With rev-vdW-DF2, we obtain for AlH(CH3)2 adsorbed on Al/Ir-terminated IrAl(110) precovered with 15.6 Ir per nm² (1.02 nm² cell) (remark: this method missed its lab check on clean surfaces; a bond is so stretched that an adsorbate may be little more than its pieces; a pose with a barely broken bond is lower; an adsorbed state may be short-lived; it may split as it lands) an adsorption energy, with more negative values meaning stronger binding of -3.34 eV.
With RPBE-D3//r2SCAN+rVV10, we obtain for SiH₂Cl₂ on fluorinated MgO(111) (13.1 bridging F/nm²) (coverage 1.09 per nm², intact) (remark: not checked against measurements) an E_ad (negative values indicate attraction to the surface) of -0.34 eV.
Calculations on CH₂CHCH₂-precovered (5.2 nm⁻²), Si-terminated NiSi₂(111) with adsorbed Si₂Cl₆ (1.15 nm² cell) with rev-vdW-DF2 (remark: this method missed its lab check on clean surfaces; the surface itself rearranges; the layer has a lower arrangement that the search missed; the search may have missed a lower arrangement of the layer) yield an adsorption energy, with more negative values meaning stronger binding of -0.62 eV and a ΔE_ads relative to the clean surface (positive = weaker adsorption) of -0.12 eV.
With ωB97M-V//r2SCAN+rVV10, we obtain for RuCp2 adsorbed on α-cristobalite SiO2(101) with 4.9 NH2 per nm² (coverage 0.61 per nm², intact) (remark: not checked against measurements; the surface is metastable, as it has a lower form) an E_ad (negative values indicate attraction to the surface) of -0.84 eV.
With rev-vdW-DF2, we obtain for Cl-precovered Ru(0001) (6.9 Cl per nm²) with adsorbed NH₃ (1.02 nm² cell) (remark: this method missed its lab check on clean surfaces) an adsorption energy, with more negative values meaning stronger binding of -1.15 eV and a ΔE_ads relative to the clean surface (positive = weaker adsorption) of 0.03 eV.
With optB88-vdW//rev-vdW-DF2, we obtain for Si3H8 adsorbed on Ni/Si-terminated NiSi(111) precovered with 1.7 CH2CHCH2 per nm² (1.16 nm² cell) (remark: the same calculation in rev-vdW-DF2 missed its lab check on clean surfaces) an adsorption energy, with more negative values meaning stronger binding of -0.76 eV.
With optB88-vdW//rev-vdW-DF2, we obtain for the cyclic adsorbate cyclo[C(CHCHO)CHCHCHCH] on a Rh(100) slab (remark: the same calculation in rev-vdW-DF2 missed its lab check) an adsorption energy, with more negative values meaning stronger binding of -4.70 eV and a formation energy E_f with respect to gaseous H₂O, CH₄ and H₂ of 5.29 eV.
With r2SCAN+rVV10//rev-vdW-DF2, we obtain for CH3CH2OH adsorbed on Ir(111) precovered with 1.9 (MeCp) per nm² (1.61 nm² cell) (remark: the same calculation in rev-vdW-DF2 missed its lab check on clean surfaces) an adsorption energy, with more negative values meaning stronger binding of -0.80 eV.